PBEsol predicts that monoclinic C4H14Br2CoN2O6 (#14) has a mean distance from the Br site to its 5 nearest neighbours of 2.461 Å.